{"formula": "NaGaGeSe4", "sg": "I-4", "xc": "GAM", "formation energy [eV/atom]": -0.56}
{"formula": "Zr3Sc3Rh4In6", "sg": "Amm2", "case": "at 8 GPa", "xc": "PET-OMat-S (machine-learned potential)", "volume [Å³/atom]": 18.9}
{"formula": "triclinic CaGe2O5", "case": "at 12 GPa", "xc": "PBEsol", "computed smallest direct gap [eV]": 3.161}
{"formula": "C2H6Hg", "sg": "P21/c", "case": "at 0.5 GPa", "xc": "r²SCAN+D3(BJ)", "remark": "doubtful", "hole mass (harmonic mean over directions) [m_e]": 1.927}